| crystal | symmetry | theory | result |
|---|---|---|---|
| orthorhombic KInF4 | Pnma, orthorhombic | r2SCAN | single-axis rms displacement u_rms (K, 298 K) 0.140 Å; single-axis rms displacement u_rms (In, 298 K) 0.099 Å; single-axis rms displacement u_rms (F, 298 K) 0.149 Å |
| tetragonal Ga2SiS | I-42d, tetragonal | r2SCAN | single-axis rms displacement u_rms (Ga, 298 K) 0.098 Å; single-axis rms displacement u_rms (Si, 298 K) 0.091 Å; single-axis rms displacement u_rms (S, 298 K) 0.088 Å |
| LaLuO3 | Pnma | r2SCAN | single-axis rms displacement u_rms (La, 298 K) 0.078 Å; single-axis rms displacement u_rms (Lu, 298 K) 0.063 Å; single-axis rms displacement u_rms (O, 298 K) 0.094 Å |
| cubic ZrS2 | Fd-3m, cubic | r2SCAN | single-axis rms displacement u_rms (Zr, 298 K) 0.101 Å; single-axis rms displacement u_rms (S, 298 K) 0.094 Å |